PBEsol predicts that the [1-210] step (for a miscut toward (10-10)) on the (10-11) surface of cobalt (Co) in P6_3/mmc, No. 194 (unreconstructed, terrace ending in a close pair of planes, one layer high, from the vicinal (40-43) surface with terraces 17.0 Å wide, second lowest-energy edge termination in PBEsol, whose least coordinated atom is Co with 6 neighbours) (remark: such dipoles came out smaller than the few measured ones) has a step dipole moment per period (positive if it lowers the work function) of 0.223 D.